With r²SCAN+rVV10, we obtain for a neutral N atom on As's site in bare GaAs (001) slab with a c(4×4)β surface reconstruction (1.28 nm² cell) (remark: this method missed its lab check) a ΔE_seg from layer 8 to the top layer (negative values favour segregation) of 0.98 eV, a segregation energy from the eighth atomic layer to the second atomic layer (a fourfold site next to two anions) (negative if favourable) of 0.43 eV, a segregation energy from the eighth atomic layer to the second atomic layer (a threefold site next to one anion) (negative if favourable) of -0.18 eV, an energy change on moving the substituent from the eighth atomic layer to the fourth (negative if favourable) of -0.67 eV and an E_seg, L8 → L6 (negative if favorable) of 0.02 eV.